compound; symmetry; theory; result
B4RhV3; Pmmm; DFT-PBE; bulk modulus 264 GPa
CuKS4Ti2; R-3m; DFT (r2SCAN); formation energy -1.31 eV/atom
ordered Mg0.5Zn0.5S; Pna2_1; hybrid DFT (HSE06); calculated least direct gap 4.03 eV
Cl3NiTl; P6_3/mmc; r²SCAN+rVV10; "density 5.46 g/cm³; energy above competing phases 11 meV/atom; cohesive energy 3.41 eV/atom"
BiClO2Zn; P4mm; r²SCAN+rVV10; "density 6.43 g/cm³; energy above competing phases 47 meV/atom; cohesive energy 3.74 eV/atom"
Cu2KTe2; I4/mmm; r²SCAN+rVV10; calculated band gap 0.00 eV
Cu3Au-type NiPt3; -; DFT (r2SCAN); volume 14.3 Å³/atom
Fe3Li2O8V; Imm2; r²SCAN+U; "density 4.20 g/cm³; energy above competing phases 57 meV/atom"